{"formula": "AuCu3-type UGe3", "xc": "DFT-r2SCAN", "site magnetic moment (max.) [Bohr magnetons]": 1.79, "magnetization [T]": 0.00, "Fermi-level spin polarization magnitude [%]": 0.00, "energy of the lowest non-ferromagnetic order relative to the ferromagnetic state [meV per magnetic atom]": -91}
{"formula": "Ni2ZrCaSi2", "sg": "P-3m1", "xc": "DFT-r2SCAN", "density [g/cm³]": 4.93, "energy relative to competing phases [meV per atom]": 43, "cohesive energy (E_coh) [eV/atom]": 5.13, "total DOS at the Fermi energy [per eV per atom]": 0.33}
{"formula": "8H-SiC", "xc": "DFT-HSE06", "computed minimum direct band gap [eV]": 3.86, "density [g/cm³]": 3.24, "energy relative to competing phases [meV per atom]": -276, "expt.": "SiC (3C, F-43m): smallest direct gap 6.0 eV (298 K); SiC (4-layer polytype, P63mc): density 3.21 g/cm³ (ceramic, sintered, mixed 4H/6H, powder with 0.6 wt% O)"}
{"formula": "Hg2CdS3", "sg": "Cc", "case": "Hg on S's site", "xc": "a hydrogen-like model (on r²SCAN+rVV10's band mass)", "remark": "a hydrogen-like estimate", "donor level below the CBM (DD-RSH-CAM) [eV]": 0.00, "distance of the deepest charge transition level from the closer band edge, calculated with DD-RSH-CAM [eV]": 0.02}
{"formula": "MnMgF5", "sg": "P-1", "xc": "r²SCAN+rVV10", "site magnetic moment (max.) [Bohr magnetons]": 3.22, "magnetization [T]": 0.00, "energy of the lowest non-ferromagnetic order relative to the ferromagnetic state [meV per magnetic atom]": -16}
{"formula": "AgZr2", "sg": "I4/mmm", "xc": "r²SCAN+rVV10", "contribution of {001} to the surface area of the equilibrium crystal shape (ECS) [%]": 12}
{"formula": "UPtZn", "sg": "Pnma", "case": "(112) surface", "xc": "DFT-r2SCAN", "work function Φ [eV]": 3.53}
{"formula": "Dy5AsS5", "sg": "C2/m", "xc": "DFT-r2SCAN", "remark": "4f levels left out", "computed energy gap [eV]": 0.00}
{"formula": "La3MgBi5", "sg": "P63/mcm", "xc": "r²SCAN+rVV10", "computed energy gap [eV]": 0.00}
{"formula": "CuLi2O2", "sg": "C2/m", "xc": "DFT-r2SCAN", "density [g/cm³]": 3.98, "energy relative to competing phases [meV per atom]": 31, "cohesive energy (E_coh) [eV/atom]": 4.07, "expt.": "CuLi2O2 (Immm): density 3.68 g/cm³ (single crystal, X-ray diffraction)"}
{"formula": "CoScSi", "sg": "Pnma", "case": "(101)-oriented surface", "xc": "DFT-r2SCAN", "work function Φ [eV]": 3.35}
{"formula": "K2SeO3", "sg": "P-3", "xc": "r²SCAN+rVV10", "bulk modulus B [GPa]": 33}